AgCoCl3 (space group No. 156) / HSE / calculated least direct gap 1.65 eV
Li3Cu5Hf2S8 (space group No. 119) / GGA-PBE / calculated least direct gap 1.90 eV
ordered CsK2As0.5P0.5 (space group No. 123) / HSE / calculated least direct gap 1.89 eV
BaTa2Se4 (space group No. 187) / r2SCAN+rVV10 / calculated least direct gap 0.57 eV